First-principles data

Pd2CuSn4 in R-3m (+1% biaxial strain in the (11-20) plane) was studied in WC, where its density of states within about 0.2 eV of the Fermi level equals 0.383 states/eV per atom, its energy relative to the unstrained cell equals 1.498 meV/atom and its mean in-plane stress, positive in tension equals 1.002 GPa.